DFT (PBEsol) gives Ti3AlN [P4/mbm] (on the lattice of Ti3GaN) (remark: doubtful) an electrical resistivity at 300 K of 86 μΩ cm.